| Compound | Space group | System | Method | Remark | Result |
|---|---|---|---|---|---|
| TiSi | Pnma | interstitial Re | DFT-r2SCAN | not checked against measurements; it pushes an atom of Si off its site | dissolution energy of Re, referenced to bulk Re 5.08 eV |
| α-quartz GeO<sub>2</sub> | P3<sub>1</sub>21, trigonal | Ti<sub>i</sub> diffusion, path: the lowest for long-range travel, charge +2 | DFT-r2SCAN | not checked against measurements | lowest principal component of the activation elastic dipole tensor, transition state minus the orientation average of the ground state (positive if the crystal expands) -7.7 eV; intermediate principal component of the activation elastic dipole, saddle point minus orientation-averaged ground state (positive if it expands the crystal) -4.5 eV; highest principal value of the activation elastic dipole tensor (saddle point minus orientation-averaged ground state, positive for expansion) 3.6 eV |
| rutile TiO2 with 1 Be for Ti and 2 Sb for Ti in 16 formula units | - | lowest arrangement found, stress-free, space group P1, the ideal rutile cell's axes a ≤ b | DFT (LDA) | not checked against measurements; the rutile cell is partly reconstructed; the rutile cell can't hold a distortion that may lower it; undoped rutile TiO2 comes out much too soft; includes local shifts around the defects | mean Ti polar displacement along the a axis 0.027 Å; mean polar displacement Δ_Ti along b 0.008 Å; polar displacement parallel to c averaged over titanium sites 0.017 Å |
| formation of MoH(C<sub>6</sub>H<sub>6</sub>)(CH<sub>3</sub>O)(CO)<sub>2</sub> from Mo(C<sub>6</sub>H<sub>6</sub>)(CO)<sub>2</sub> and CH<sub>3</sub>OH by gas-phase oxidative addition | - | - | PW6B95-D3(BJ)//ωB97X-D3(BJ) | the same calculation in ωB97M-V missed its lab check on activation energies | enthalpy barrier at 298 K with respect to the free reactants on the singlet potential energy surface 28.1 kJ mol⁻¹ |
| non-crystalline Ga-Zn oxide of metal composition Ga:Zn = 2:1 | - | O atom (bonded to 2 Ga and 2 Zn; 3.68 Å from the defect) at an O vacancy with one H 2.5 Å away (charge -1; as H on metal; the missing O was bonded to 2 Ga and 2 Zn; the metals nearest to the vacant site are Zn at 1.6 Å, Ga at 2.1 Å, Ga at 2.2 Å, Zn at 2.4 Å and Ga at 3.6 Å) | HSE06 on r²SCAN geometries | such values missed their lab check; a learned potential made the glass; metals trap two of the electrons | ¹⁷O quadrupole coupling constant (C_Q) -2.11 MHz |
| NbOI<sub>2</sub>-type NbOClBr monolayer with Cl-bridged metal dimers (Cl and Br alternating on the bridges) | - | optimized after seeding polar displacements | r²SCAN+rVV10 | this method missed its lab check | polar displacement of the metals along the metal-oxygen chain axis 0.115 Å |
| Si<sub>3</sub>H<sub>8</sub>* → SiH<sub>3</sub>SiH<sub>2</sub>SiH<sub>2</sub>* + H* on Si-terminated C54-TiSi<sub>2</sub>(111) with 8.8 Br/nm² preadsorbed | - | supercell area of 1.36 nm² | harmonic transition-state theory on optB88-vdW//rev-vdW-DF2 | the same calculation in rev-vdW-DF2 missed its lab check on clean surfaces' barriers; the surface itself rearranges; the layer rearranges into a lower form than its reference; it may split as it lands; the layer has a lower arrangement that the search missed; counts from the reactant's rearranged layer; the top may be too high, as its layer is in a higher form than the reactant's; the search may have missed a lower arrangement of the layer; may include a further rebuilding of the surface; the layer is metastable | log10(k<sub>1</sub>/s⁻¹), forward step, T = 200 °C -12.3; log10(k<sub>1</sub>/s⁻¹), forward step, T = 300 °C -8.1; log10(k<sub>1</sub>/s⁻¹), forward step, T = 400 °C -5.1 |
| hydroxylated hexagonal La2O3(0001), with 10.0 OH per nm² | - | C atom (in C12H29N3Ta; bonded to 3 H and C; one of 7 alike) of the adsorbed product of the step O-H* + Ta(NtBu)(NEt2)3 → O-Ta(NtBu)(NEt2)2* + HNEt2, coverage 0.83 per nm² | HSE06 ΔSCF on r²SCAN+rVV10 geometries | its lab check passed, but had no case like this; one of several forms of this termination; the surface is metastable, as it has a lower form; the product may have lower forms; a little less sure, as it converged slowly | C 1s binding energy (referenced to the vacuum level of the adsorbate-free surface, calibrated to one measured line) 288.35 eV |